Calculations on a complex of substitutional N on the O site and substitutional Ti on the In site in bixbyite indium oxide in No. 206 (charge +2, C1 symmetry, local vibrational mode: the 2nd highest of 2) with RPBE at r2SCAN's lattice (remark: its lab check passed, but had no case like this; may lie within the host's longitudinal optical band) yield an ω_harm of 651 cm^-1.
With rev-vdW-DF2, we obtain for the band of the twist of CH2 bonded to two C (mixed with the wag of CH2 bonded to C and Ir; the higher in wavenumber of 2 such; one mode per cell) at the reacting site after the step Ru(EtCp)2 → C14H17Ru* + H* (Ru(EtCp)2 dissociates at a C-H bond of an ethyl's CH3) on clean (111) surface of iridium (supercell cross-section 1.0 nm²) (remark: such values missed their lab check in r2SCAN+rVV10; the product may have lower forms) a harmonic vibrational wavenumber ν̃ of 1178 cm^-1.
Calculations on the band of the scissor of NH2 bonded to Si (the lower in wavenumber of 2 such; one mode per cell) at the reacting site after the step N-H* + Hf(NMe2)4 → N-Hf(NMe2)3* + HNMe2 on (101̄0)-oriented β-Si₃N₄ with 4.5 NH₂ and 4.5 NH surface species per nm² (supercell cross-section 1.3 nm²) with r2SCAN+rVV10 (remark: such values missed their lab check in r2SCAN+rVV10; the product may have lower forms) yield a harmonic vibrational wavenumber ν̃ of 1563 cm^-1 and a harmonic frequency with H replaced by D of 1171 cm^-1.
Calculations on a complex of substitutional Te on the As site and H in an interstitial position in cubic gallium arsenide (charge 0, C3v symmetry, local vibrational mode: the 2nd highest of 2, a bend or wag of H across its bond to Ga, 2-fold degenerate) with RPBE at r2SCAN's lattice yield an ω_harm (64-site cell, 1 k-point) of 735 cm^-1.
With PBEsol, we obtain for the band of the skeletal bend at CH bonded to two C and Rh (mixed with the skeletal bend at Rh bonded to two C and 9 Rh; bend of CH bonded to two C and Rh; the highest in wavenumber of 3 such; one mode per cell) at the reacting site after the step RuCp2 → Ru(C5H5)* + C5H5* on clean (111) surface of rhodium (supercell cross-section 1.0 nm²) (remark: such values missed their lab check in r2SCAN+rVV10; the product may have lower forms) a harmonic vibrational wavenumber ν̃ of 739 cm^-1.
Calculations on the band of the O-H stretch of hydrogen-bonded OH bonded to Ga and In (one mode per cell) at the reacting site before the step O-SiH2(NHtBu)* + H2O → O-SiH2(OH)* + tBuNH2 (earlier: SiH2(NHtBu)2 binds at O-H and loses NHtBu as tBuNH2) on a-InGaZnO₄ surface at a coverage of 6.9 OH/nm² (supercell cross-section 1.2 nm²) with PBEsol (remark: such values missed their lab check in r2SCAN+rVV10; one small patch, and a learned potential made the glass) yield a harmonic vibrational wavenumber ν̃ of 2741 cm^-1.
With r2SCAN+rVV10, we obtain for the band of the umbrella of CH3 bonded to N (4 modes per cell) at the reacting site after the step O-SiMe3* + SiH(NMe2)3 → O-SiH(NMe2)2* + SiMe3(NMe2) (earlier: SiMe3(NMe2) binds at O-H and loses NMe2 as HNMe2) on α-cristobalite SiO2(101) with 4.9 single silanols per nm² (1.6 nm² cell) (remark: such values missed their lab check in r2SCAN+rVV10; the product may have lower forms) a harmonic vibrational frequency (intensity-weighted average) of 1448 cm^-1 and a harmonic frequency with H replaced by D of 1098 cm^-1.
With r2SCAN+rVV10, we obtain for the band of the O-H stretch of OH bonded to Zn (one mode per cell) at the reacting site after the step O-H* + HfCl4 → O-HfCl3* + HCl on hydroxyl-covered wurtzite-type ZnO(0001) with 5.6 bridged OH groups per nm² (supercell cross-section 1.1 nm²) (remark: such values missed their lab check in r2SCAN+rVV10; the slab has an unscreened polarization field; the product may have lower forms) a harmonic vibrational wavenumber ν̃ of 3808 cm^-1, an anharmonic wavenumber estimated from a Morse potential of 3620 cm^-1 and a harmonic frequency with H replaced by D of 2772 cm^-1.